First-principles data

## PuZn2P2 [P-3m1]
r²SCAN results
Bader partial charge averaged over Pu sites: 1.37 e
Bader partial charge averaged over Zn sites: 0.59 e
Bader partial charge averaged over P sites: -1.28 e

## Ba2MgF6 [P21/c, monoclinic]
r²SCAN results
Bader partial charge averaged over Ba sites: 1.73 e
Bader partial charge averaged over Mg sites: 1.78 e
Bader partial charge averaged over F sites: -0.87 e